Computed values

MACE-MPA-0 (machine-learned potential) predicts that As4 Au1 Ba4 Cu3 (Imm2) has a bulk modulus of 48 GPa. MACE-MPA-0 (machine-learned potential) gives V2Pt9Ga (P4/mmm) a bulk modulus of 240 GPa. PET-OMat-S (machine-learned potential) predicts that Cl3 I1 Na2 Sn1 (Amm2) has a bulk modulus of 14 GPa. GGA-PBEsol predicts that ordered In0.8Al0.2P0.4Sb0.6 (C2) has a bulk modulus of 54 GPa.